Q: What does r²SCAN give for SrYMg2Au4 (R-3m) (remark: metallic, and in good metals electrons carry most of the heat)?
A: The B/G is 2.44, the longitudinal sound velocity is 3.20 km/s, the S-wave velocity VS is 1.65 km/s, the average elastic wave velocity vm is 1.84 km/s, the θD is 194 K and the amorphous limit of the lattice thermal conductivity is 0.45 W m-1 K-1.

Q: What does r²SCAN give for La3Ni2Ga (P2_1/c)?
A: The principal component of the electric field gradient at the gallium site is -5.37 ×10²¹ V/m², the quadrupole asymmetry parameter for gallium is 0.79, the unsigned quadrupole coupling constant (QCC) of Ga is 22.2 MHz and the highest nuclear quadrupole resonance frequency of gallium is 12.2 MHz.

Task: estimate the r2SCAN+rVV10 result for Ba4Pd (I4/mmm).
Answer: principal component of the electric field gradient at the palladium site 2.16 ×10²¹ V/m², quadrupole asymmetry parameter for palladium 0.00, unsigned quadrupole coupling constant (QCC) of Pd 34.5 MHz and highest nuclear quadrupole resonance frequency of palladium 10.3 MHz

Q: What does r2SCAN+U give for Ba2CrO3Cl (P4/nmm)?
A: The mean combined spin moment of each Cr atom and the polarization it induces is 3 μB.